Computed values

formula; symmetry; system; lab value; theory; remark; result
LaYO3; Imma; -1% biaxial strain in the (100) plane; -; HLE16; -; directionally averaged hole effective mass (harmonic mean) 1.597 mₑ
InAl4P4Sb; R3m; +1% biaxial strain in the (0001) plane; -; r2SCAN meta-GGA; -; "directionally averaged hole effective mass (harmonic mean) 0.289 mₑ; strain energy 2.346 meV atom⁻¹; average in-plane normal stress (+ tensile, − compressive) 1.618 GPa"
Na₂SrSnSe₄; No. 121; -; -; r2SCAN meta-GGA; -; directionally averaged hole effective mass (harmonic mean) 1.026 mₑ
HfTiS3Se; Cm; -; -; r2SCAN+rVV10; -; directionally averaged hole effective mass (harmonic mean) 0.251 mₑ
SnHgS₂; No. 156; -; -; SCAN; -; directionally averaged hole effective mass (harmonic mean) 0.590 mₑ
HfZrTi₂O₈; No. 8; -; -; r2SCAN meta-GGA; -; directionally averaged hole effective mass (harmonic mean) 1.808 mₑ
NiO; R-3m; -0.75% uniaxial strain along [1-100]; unstrained NiO (rocksalt, Fm-3m): hole mass 6 m_e; DFT (PBEsol); doubtful; directionally averaged hole effective mass (harmonic mean) 0.909 mₑ
NS₃F; No. 7; -; -; HSE06+D3; doubtful; directionally averaged hole effective mass (harmonic mean) 2.791 mₑ
Ba₄CaO₅; No. 87; -; -; r2SCAN meta-GGA; -; "directionally averaged hole effective mass (harmonic mean) 0.972 mₑ; Voigt–Reuss–Hill shear modulus 39.76 GPa; isotropic Young's modulus in the Voigt–Reuss–Hill (VRH) scheme 101.9 GPa; C11 134.2 GPa; C12 53.11 GPa"
C12H10Cl2HgN2O4; P-1; at 2 GPa; -; r2SCAN+D3(BJ); doubtful; directionally averaged hole effective mass (harmonic mean) 1.815 mₑ
BeZnGe2N4; Aem2; -; -; r2SCAN meta-GGA; doubtful; directionally averaged hole effective mass (harmonic mean) 1.013 mₑ
Mn₄S₃Se; No. 156; on the lattice of Cd4S3Se; -; DFT (PBEsol); doubtful: the gap is so narrow that the bands may be inverted; directionally averaged hole effective mass (harmonic mean) 0.265 mₑ
K2NiF4-type dicalcium silicate; -; at 8 GPa; -; r2SCAN meta-GGA; -; directionally averaged hole effective mass (harmonic mean) 1.056 mₑ
Rb₂KAg₃Sb₂; No. 166; -1% biaxial strain in the (10-10) plane; -; DFT (PBEsol); doubtful; directionally averaged hole effective mass (harmonic mean) 0.621 mₑ
cesium auride; No. 221; at 2 GPa; -; WC; -; directionally averaged hole effective mass (harmonic mean) 0.098 mₑ
In3Al3As4P2; Cm; at 0.5 GPa; -; DFT (PBEsol); -; directionally averaged hole effective mass (harmonic mean) 0.194 mₑ
tungsten bronze K₂LaNb₅O₁₅; -; -3.6% biaxial strain in the (001) plane, other dimensions held; -; r2SCAN meta-GGA; -; "directionally averaged hole effective mass (harmonic mean) 2.401 mₑ; strain energy 45.11 meV atom⁻¹; average in-plane normal stress (+ tensile, − compressive) -15.66 GPa"
BeCu₂I₄; No. 121; -; -; DFT-LDA; -; directionally averaged hole effective mass (harmonic mean) 0.523 mₑ
ZrTi4O10; P-3m1; -; -; r2SCAN-L; -; directionally averaged hole effective mass (harmonic mean) 2.890 mₑ
C₆H₈Cl₆Cu₂N₄; No. 2; -; -; r2SCAN+D3(BJ); "not the ground state; doubtful"; directionally averaged hole effective mass (harmonic mean) 1.563 mₑ
Cs₂MgSi; No. 63; -; -; SOGGA; -; "directionally averaged hole effective mass (harmonic mean) 0.584 mₑ; Voigt–Reuss–Hill shear modulus 5.93 GPa; isotropic Young's modulus in the Voigt–Reuss–Hill (VRH) scheme 15.53 GPa; Voigt-Reuss-Hill Poisson ratio ν_VRH 0.308; longitudinal wave speed cL in a polycrystal 2.531 km/s"
TeSO₄; No. 15; -; -; r2SCAN meta-GGA; -; directionally averaged hole effective mass (harmonic mean) 2.385 mₑ
CBr₂Se₄; No. 33; -0.75% uniaxial strain along [010]; -; rVV10; doubtful: it relaxed to a cell whose proportions differ from the given one's by over 8%; "directionally averaged hole effective mass (harmonic mean) 3.615 mₑ; strain energy 0.080 meV atom⁻¹; applied uniaxial stress (σ > 0 for tension) -0.115 GPa"
MgSn₂O₃; No. 12; -2% biaxial strain in the (001) plane; -; rev-vdW-DF2; -; "directionally averaged hole effective mass (harmonic mean) 1.022 mₑ; strain energy 6.675 meV atom⁻¹; average in-plane normal stress (+ tensile, − compressive) -2.981 GPa"